r²SCAN run on amorphous InGaZnO4 of low density (5.24 g/cm³), Ga atom (bonded to 4 O; 3.88 Å from the defect) at interstitial H (charge +1; as a hydroxyl; nearest metals Ga at 2.3 Å, Zn at 2.6 Å, In at 2.6 Å, Zn at 3.1 Å and Zn at 3.4 Å) (remark: such values missed their lab check; a learned potential made the glass) finished: ⁷¹Ga NMR quadrupolar coupling parameter C_Q = -12.3 MHz, asymmetry parameter of the nuclear quadrupole interaction = 0.55